Calculated properties

AlZr3N [Cmcm, #63], neutral point defect Vac_Zr, 8f position, fractional coordinates 0, 0.37, 0.04, zirconium-rich environment by DFT (r2SCAN) → formation energy E_f 3.71 eV